Calculated properties

pristine Al(111), ordered monolayer of the carboxylic acid C13H10O2 (R-COOH → RCOO* + ½ H2, R = biphenyl-4-yl), 2-molecule cell, 4.84 molecules/nm²
functional: r²SCAN+rVV10 on rev-vdW-DF2 geometries
remark: not checked against measurements
WF of the uncoated surface: 4.16 eV